PW91 run on Mn2ZnAl (P4/mmm) finished: net magnetic moment μ = 1.25 μB/atom
PBE run on Co7Mo3W3 (R3m), [0001] axis strained uniaxially by +3% finished: net magnetic moment μ = 0.13 μB/atom
AM05 run on LuCoNiO4 (R3m) finished: net magnetic moment μ = 0.53 μB/atom
PBE run on CoMnSn4 (I422), biaxial ε_∥ = +1.5%, (110) plane (remark: doubtful) finished: net magnetic moment μ = 0.00 μB/atom
PBE run on B4Co3Ni5 (Amm2), biaxial ε_∥ = -1%, (001) plane finished: net magnetic moment μ = 0.19 μB/atom
rev-vdW-DF2 run on ReTe4W (P-6m2), P = 4 GPa finished: net magnetic moment μ = 0.05 μB/atom
PBE+U run on BaFeC2O6 (R-3c) finished: net magnetic moment μ = 0.40 μB/atom
PBE run on Mn4N (Pm-3m), biaxial ε_∥ = +1.2%, (111) plane (remark: doubtful) finished: net magnetic moment μ = 0.30 μB/atom; vs measured: unstrained Mn4N (Pm-3m): saturation moment per atom 0.2 μB
PBE run on B6Fe8Sr3 (Fmmm) finished: net magnetic moment μ = 0.54 μB/atom
PBEsol run on AgCoRu (Imm2), in the CoAgCu lattice finished: net magnetic moment μ = 0.42 μB/atom
PBEsol run on Cr2F2GeO4 (Pnma) (remark: not the ground state) finished: net magnetic moment μ = 0.67 μB/atom
r2SCAN run on FePd2Pt (Pmmm) finished: net magnetic moment μ = 1.05 μB/atom
PBEsol run on AgCr2Te4 (Fd-3m), biaxial ε_∥ = -0.5%, (001) plane finished: net magnetic moment μ = 0.78 μB/atom
vdW-DF-cx run on full-Heusler AlCo2Fe, [001] axis strained uniaxially by +1.5% finished: net magnetic moment μ = 1.24 μB/atom; vs measured: unstrained AlCo2Fe (Fm-3m): saturation moment per atom 1.24 μB (bulk)
PBE run on AsRh3Sn2V2 (Pbam) finished: net magnetic moment μ = 0.00 μB/atom
revTPSS run on BFe (I41/amd), in the MoB lattice finished: net magnetic moment μ = 1.15 μB/atom; vs measured: unstrained BFe (Pnma): saturation moment per atom 0.56 μB (extrapolated to 0 K)